DFT results

| Crystal | Case | Functional | Shortest nonbonded distance from adsorbate F to surface Cl [Å] | Largest change in C-F bond length on adsorption [Å] |
|---|---|---|---|---|
| CF4 on Si(100)-(2×1) with each dimer atom capped by a single Cl | coverage 0.85 per nm², intact | r2SCAN+rVV10 | 3.20 | -0.001 |